Simulation summary

[ωB97X-D3(BJ)] reactant complex of the gas-phase protolysis Cu(iPr-amd) + HCl → CuCl + HiPr-amd, singlet; HiPr-amd: N,N'-diisopropylacetamidine, iPr-amd: N,N'-diisopropylacetamidinate: Cu–N separation for the bond that undergoes scission in the reaction = 2.00 angstrom, MBO of the Cu–N bond that breaks in the reaction = 0.90, H–Cl separation for the bond that undergoes scission in the reaction = 1.29 angstrom, MBO of the H–Cl bond that breaks in the reaction = 0.94, r(Cu–Cl) for the bond made in the reaction = 2.24 angstrom, Mayer bond order of the Cu–Cl bond formed in the reaction = 0.46